Simulation summary

We ran GGA-PBEsol on ordered AlAs0.2Sb0.8 (R3m) and found that its isotropic aggregate V_S is 2.702 km/s and its Debye characteristic temperature from elastic data is 295.2 K.
We ran PET-MAD-S 1.6 (machine-learned potential) on ordered In0.25Al0.75P0.5Sb0.5 (Amm2) and found that its isotropic aggregate V_S is 2.795 km/s and its Debye characteristic temperature from elastic data is 313.1 K.
When NbNi2 (Immm) is calculated with GGA-PBEsol, the isotropic aggregate V_S is 2.708 km/s and the Debye characteristic temperature from elastic data is 389.8 K.
We ran PET-OMat-S+D3(BJ) (machine-learned potential) on ordered Li3Sb0.25As0.75 (Pm-3m) and found that its isotropic aggregate V_S is 3.361 km/s and its Debye characteristic temperature from elastic data is 459.0 K.
When Ta4NbW (C2/m) is calculated with PET-MAD-S 1.6 (machine-learned potential), the isotropic aggregate V_S is 1.581 km/s and the Debye characteristic temperature from elastic data is 203.6 K.
We ran GGA-PBEsol on TiIrPtNi (Pmmm) and found that its isotropic aggregate V_S is 3.029 km/s and its Debye characteristic temperature from elastic data is 422.6 K.
When MgIr3 (Imm2) is calculated with GGA-PBEsol, the isotropic aggregate V_S is 2.815 km/s and the Debye characteristic temperature from elastic data is 385.3 K.
We ran GGA-PBEsol on Na2AgBi (Cmcm) and found that its isotropic aggregate V_S is 1.571 km/s and its Debye characteristic temperature from elastic data is 173.8 K.
We ran PET-OMat-S (machine-learned potential) on Co4Ni2Pt3 (C2/m) and found that its isotropic aggregate V_S is 2.689 km/s and its Debye characteristic temperature from elastic data is 382.4 K.
We ran optB86b-vdW on K2CaHfS4 (P2/m) and found that its isotropic aggregate V_S is 2.917 km/s and its Debye characteristic temperature from elastic data is 333.0 K.
When NaCd2GaSe4 (Pmn2_1) is calculated with GGA-PBEsol, the isotropic aggregate V_S is 1.593 km/s and the Debye characteristic temperature from elastic data is 176.9 K.
We ran GGA-PBEsol on Nb3Mn2Fe (P4/mmm) and found that its isotropic aggregate V_S is 3.013 km/s and its Debye characteristic temperature from elastic data is 419.6 K.